First-principles data

According to DFT-PBE, hexagonal-diamond Ge (P6₃/mmc, hexagonal) (+3% [11̄00]/[0001] shear strain) has a minimum optical phonon frequency ω_min at the Γ point (imaginary modes negative) of 52.06 cm⁻¹.

At the DFT-PBE level, TaSbO₅ (Cmmm, orthorhombic) shows a CBM effective mass of 0.26 m_0.

At the PBE+D3 level, orthorhombic tridymite (SiO2) (C2221) (remark: doubtful) shows a direction-averaged hole mass mh (harmonic mean) of 2.424 m_0.

According to DFT-PBEsol, Ti2NbVO8 (Immm) (-2.4% biaxial strain in the (010) plane) has a distance from titanium to the furthest atom in its first coordination sphere of 1.959 Å and a lattice strain Δd/d0 of the (010) planes of 0.871 %.

At the CHGNet 0.3.0 (machine-learned potential) level, HfWO₅ (I4mm, tetragonal) (remark: without LO-TO splitting) shows an ω_max(Γ) of 1001 cm⁻¹.

According to PBE+D3(BJ), W₂Mo₂Se₃Te₅ (Pm, monoclinic) (+0.75% (001) biaxial strain) has a volume per atom of 23.2 Å3/atom.

According to PET-OMat-S (machine-learned potential), EuPd₂Ge₂ (P4/nmm, tetragonal) (+0.75% (110) biaxial strain) has a volume per atom of 19.7 Å3/atom.

According to HSE06@PBE, Ga₂AlAs₃ (I4̄m2, tetragonal) (uniaxial strain ε = +1% along [110]) has a calculated E_gap of 1.26 eV.

At the DFT (LDA) level, CoNiGeSi (Pmn2₁, orthorhombic) shows a lattice constant a of 3.200 Å, a lattice parameter b of 5.209 Å, a lattice parameter c of 5.744 Å, a ρ_calc of 7.573 g/cm3, an average nearest-neighbor distance ⟨dNN⟩ of 2.263 Å and a shortest bond length from Ge to its first coordination sphere of 2.304 Å.

According to DFT (LDA), SnSeTe (P3m1, trigonal) has a DOS within ~0.2 eV of EF of 0.494 states/eV per atom, a modulus of rigidity (Hill average) of 13.03 GPa, a polycrystalline Young's modulus (Hill) of 36.57 GPa, a c11 of 87.93 GPa, a c12 of 43.59 GPa and a c13 of 58.02 GPa.

At the DFT-HSE06 level, Cd2SnZnO4 (P4mm) (remark: doubtful: the step to a band edge, which was taken from another method's bands, may not hold here) shows a calculated direct gap Eg,dir of 1.719 eV.

According to PET-MAD-S 1.6+D3(BJ) (machine-learned potential), TaNbSb2 (Imm2) has a minimum optical phonon frequency ω_min at the Γ point (imaginary modes negative) of 104.2 cm⁻¹.